DFT results

| Compound | Space group | Functional | Result |
|---|---|---|---|
| AlZn3Cu6 | P21/m, #11 | DFT (r2SCAN) | density 8.15 g cm⁻³; formation energy with respect to competing phases 18 meV/atom; atomization energy per atom 3.27 eV per atom; density of states at the Fermi level 0.26 per eV per atom |
| ZnCa2As2 | Cmc21, #36 | DFT (r2SCAN) | density 4.14 g cm⁻³; formation energy with respect to competing phases -69 meV/atom; atomization energy per atom 3.44 eV per atom |